Simulation summary

crystal & symmetry & case & method & result \\
\hline
Al$_{3}$Fe$_{2}$Ru & P4/mmm & - & DFT-PBEsol & density of states N(E) averaged over approximately E$_{F}$ ± 0.2 eV 0.944 states/eV per atom; spin polarization near the Fermi level -51.26 %; max. atomic spin moment m$_{s}$ 0.774 μB \\
Zn$_{2}$Pt$_{2}$Sc & P4/mmm & on the lattice of LaPt2Zn2 & DFT-PBEsol & elastic stiffness coefficient c$_{33}$ 214.0 GPa; elastic stiffness coefficient c$_{44}$ 3.50 GPa; VRH Poisson's ratio 0.416 \\
AlGaCu$_{2}$Se$_{4}$ & Ama2 & - & PET-OMat-S (machine-learned potential) & polycrystalline shear modulus in the Voigt-Reuss-Hill approximation 25.08 GPa; Young's modulus E in the Hill approximation 65.97 GPa; highest phonon frequency at q = 0 for the cell used in the calculation 390.2 cm⁻¹; energy relative to the ordered I$\bar{4}$2m structure 29.67 meV atom⁻¹; VRH Poisson's ratio 0.315; longitudinal wave velocity of the polycrystalline aggregate 4.322 km/s \\
In$_{6}$Ca$_{2}$SiGe & Amm2 & - & DFT-r2SCAN & atomic volume 26.4 Å^3/atom \\
GaInMo$_{2}$O$_{8}$ & Imm2 & - & PBEsol+DMFT & long-time d-shell moment in the paramagnet (maximum over sites) 1.384 μB; largest instantaneous d-electron local moment 1.968 μB \\
CoPdS2 & P-6m2 & - & DFT-r2SCAN & Debye characteristic temperature from elastic data 364.0 K \\
FePdCo & Imm2 & - & DFT-PBEsol & atomic volume 12.3 Å^3/atom \\
NiNb$_{2}$As & P2$_{1}$/m & - & DFT-HSE06 & K$_{0}$ 216 GPa \\